Simulation summary

La4GeP2 (010) surface (space group #63), 13.7 Å film / DFT (LDA) / density of electronic states g(E) within roughly 0.2 eV on either side of the Fermi level 0.706 states/eV per atom
Ta4WSe10, Sb substituting for Ta (site 4 of 4) in a sheet, 1 in 8 / DFT-HSE06 / density of electronic states g(E) within roughly 0.4 eV on either side of the Fermi level 0.268 states/eV per atom
ordered In0.25Ga0.75Te (space group #186), substitutional Sn impurity at the Ga site (Sn_Ga) (site 1 of 3), 1 in 18 / rVV10 / substitution energy 0.77 eV
InSiTe3 (space group P-31m) / optB88-vdW / theoretical max. energy gap near EF 0.353 eV / theoretical ε(lowest unoccupied) − ε(highest occupied) 0.353 eV
Pd9Cu2Zn (space group #123), neutral H interstitial defect (H_i), 48-atom cell / DFT-PBEsol / density of electronic states g(E) within roughly 0.4 eV on either side of the Fermi level 0.883 states/eV per atom
CsIF (space group #139) / DFT-PBEsol / stiffness matrix element C13 14.29 GPa / stiffness matrix element C33 60.77 GPa / stiffness matrix element C44 3.87 GPa / Hill-averaged Poisson ratio 0.335 / polycrystalline longitudinal sound velocity 2.430 km/s / transverse elastic wave velocity in the polycrystal 1.211 km/s
Ti3Ga2N (001) surface (space group #213), 10.2 Å film / DFT-PBEsol / density of electronic states g(E) within roughly 0.2 eV on either side of the Fermi level 0.761 states/eV per atom
ordered Hg0.6Zn0.4Se (space group #8), neutral Zn monovacancy (V_Zn) (site 1 of 2), 30-atom cell, from the pure elements / TM (remark: doubtful: it includes the strain energy of another functional's geometry) / ΔEf 2.44 eV
CaOBr, substitutional Te impurity at the Br site (Te_Br) in a sheet, 1 in 8 / DFT-r2SCAN / substitution energy 3.11 eV
Zr2AgZn6 (space group P6/mmm), (11-20) surface, 7.6 Å film / DFT-PBEsol / γ_surf 1.59 J m⁻²
TaMo6 (0001) surface (space group #166), 6.4 Å film / DFT-r2SCAN / mean NN distance 2.636 Å / film thickness measured between the outermost atomic centers 5.128 Å / minimum interatomic distance 2.564 Å
LiTcF6 (space group #225), neutral Tc monovacancy (V_Tc), 32-atom cell / DFT-r2SCAN (remark: doubtful) / mean radial shift ⟨Δr⟩ of the defect's first neighbours (negative if inward) 0.196 Å
SrIn2Bi, (100) slab, about 10 Å thick (on the ordered crystal's own axes), with Tl for the outermost In / DFT-HSE06 (remark: doubtful) / density of electronic states g(E) within roughly 0.2 eV on either side of the Fermi level 0.310 states/eV per atom
RhIn6 (space group P4/mmm), Zn substituting for In (site 1 of 3), 4.17% Zn / DFT-r2SCAN / unit cell dimension a 4.560 Å / c lattice constant 7.948 Å / mean dopant-site bond length (CN = 12) 3.223 Å / relative variation of the volume per atom -1.518 %
TiMo3 (space group #65), neutral Ti antisite on the Mo site (Ti_Mo) (next to 6 Mo and 2 Ti), 36-atom cell, Mo-rich / DFT-HSE06 (remark: doubtful: it includes the strain energy of another functional's geometry) / ΔEf 0.06 eV
BaPtZn (11-20) surface (space group #187), 8.8 Å film / DFT-r2SCAN / γ_surf 0.73 J m⁻²